B4Co2Fe3Ni3 in Cm, monoclinic was studied in r²SCAN, where its net spin moment equals 0.87 μB/atom.